r²SCAN+rVV10 + harmonic transition-state theory on rescaled r²SCAN geometries and vibrations gives F migration by the interstitial mechanism in TaN in P-6m2 (in the slowest direction, within the (001) plane) (remark: not checked against measurements; a lower path may have been missed) a log10 diffusivity (m²/s, T = 100 °C) of -72.2, a log10 diffusivity (m²/s, T = 400 °C) of -42.7, a log10 diffusivity (m²/s, T = 800 °C) of -29.0, an effective activation energy of diffusivity, −kB d(ln D)/d(1/T), at 400 °C of 4.91 eV and a base-10 logarithm of the Arrhenius prefactor for diffusion in m²/s at 400 °C of -6.0. RPBE + harmonic transition-state theory gives N migration by the interstitial mechanism in Co in P63/mmc (ferromagnetic, in the fastest direction, within the (001) plane) (remark: this method missed its lab check on diffusivities) a log10 diffusivity (m²/s, T = 100 °C) of -22.5, a log10 diffusivity (m²/s, T = 400 °C) of -15.2, a log10 diffusivity (m²/s, T = 800 °C) of -11.9, an effective activation energy of diffusivity, −kB d(ln D)/d(1/T), at 400 °C of 1.21 eV and a base-10 logarithm of the Arrhenius prefactor for diffusion in m²/s at 400 °C of -6.2.